Calculated properties

compound, space group, case, functional, result
Cu8 Sb1, I4/mmm, -, LDA, density of states N(E) averaged over approximately EF ± 0.4 eV 0.288 states/eV per atom
Al4 Mn3, I4/mmm, -, PBEsol, density of states N(E) averaged over approximately EF ± 0.4 eV 0.673 states/eV per atom; spin polarization P close to the Fermi level -34.58 %; maximum local spin moment 0.942 μB
Ba2 La1 O7 Ti2, I4/mmm, "neutral O vacancy (VO) (site 3 of 3), 24-atom cell", HSE06, density of states N(E) averaged over approximately EF ± 0.4 eV 0.216 states/eV per atom
Al39 Mg1 Mo8, C2, -, HSE03, density of states N(E) averaged over approximately EF ± 0.4 eV 0.160 states/eV per atom
TaW2Mo3, P4/mmm, "Ti substituting for Ta, 1 in 4", PBEsol, density of states N(E) averaged over approximately EF ± 0.4 eV 0.504 states/eV per atom
Mg2LaSi2, P4/mmm, -, HSE06, density of states N(E) averaged over approximately EF ± 0.4 eV 0.274 states/eV per atom
C3 N2 Zr5, R-3m, "neutral N vacancy (VN), 40-atom cell", r2SCAN, density of states N(E) averaged over approximately EF ± 0.4 eV 0.212 states/eV per atom
P2 Pd5 Sr2, P4/mmm, "neutral Sr vacancy (VSr) (12-fold site), 36-atom cell", r2SCAN, density of states N(E) averaged over approximately EF ± 0.4 eV 0.434 states/eV per atom
Ga9 Ni2 Sr1, P6/mmm, -, r2SCAN, density of states N(E) averaged over approximately EF ± 0.4 eV 0.319 states/eV per atom
CuAu-type NbIr, -, "Mn substitutional on Ir (MnIr), 1 in 16", r2SCAN, density of states N(E) averaged over approximately EF ± 0.4 eV 0.746 states/eV per atom; spin polarization P close to the Fermi level -2.70 %; net spin magnetisation per cell 3.222 μB; maximum local spin moment 3.763 μB
Co3 Si1, P63/mmc, "vanadium substitutional on Co, 1 in 18", HSEsol, density of states N(E) averaged over approximately EF ± 0.4 eV 0.470 states/eV per atom
Bi2 Ni1 O6, P42/mnm, -, LDA, density of states N(E) averaged over approximately EF ± 0.4 eV 0.433 states/eV per atom; spin polarization P close to the Fermi level 11.78 %